## isolated slab with 5 metal-atom layers built from bulk ferroelectric Pca21 Hf<sub>0.5</sub>Zr<sub>0.5</sub>O<sub>2</sub> in the (111) orientation, polarization along c, alternating Hf and Zr planes, 1 O per 45 Å² cell on each surface replaced by 2 Cl each
r2SCAN on r2SCAN+rVV10 geometries results
remark: not checked against measurements; includes the effect of the field from its faces' net charge; it may have no barrier to the lower form; only metastable
slab excess energy over the bulk crystal and isolated HCl and H<sub>2</sub>O at 0 K, divided by the combined area of both faces: 0.802 J/m²
total energy referenced to the monoclinic (P21/c) bulk crystal and isolated HCl and H<sub>2</sub>O at T = 0 K: 281.8 meV per cation
ΔE per O → 2 Cl exchange vs. the bare slab (HCl in, H<sub>2</sub>O out, negative if favorable): -1.733 eV

## isolated slab with 6 metal-atom layers built from bulk ferroelectric Pca21 HfO<sub>2</sub> in the (111) orientation, polar along c, both faces bare
r2SCAN+rVV10 results
remark: not checked against measurements; includes the effect of the field from its faces' net charge
surface excess energy per unit area relative to the parent crystal, averaged over both sides: 1.803 J/m²
E − E(bulk monoclinic P21/c): 466.0 meV per cation

## isolated slab with 5 metal-atom layers built from bulk ferroelectric Pca21 ZrO<sub>2</sub> in the (111) orientation, polar c axis, 1 O replaced with Cl (2 Cl per O) on each face of a 46 Å² surface cell
PBEsol on r2SCAN+rVV10 geometries results
remark: not checked against measurements; includes the effect of the field from its faces' net charge; it may have no barrier to the lower form; only metastable
slab excess energy over the bulk crystal and isolated HCl and H<sub>2</sub>O at 0 K, divided by the combined area of both faces: 0.702 J/m²
total energy referenced to the monoclinic (P21/c) bulk crystal and isolated HCl and H<sub>2</sub>O at T = 0 K: 252.8 meV per cation
ΔE per O → 2 Cl exchange vs. the bare slab (HCl in, H<sub>2</sub>O out, negative if favorable): -1.683 eV